DFT results

With r2SCAN, we obtain for a (11-1)-oriented surface of Y8Sc7MoO24 in #2 a surface energy of 1.6 J/m².